Calculated properties

Within r²SCAN+U, MoAlLi2O4 [P4122] is found to have an E_form of -2.53 eV per atom.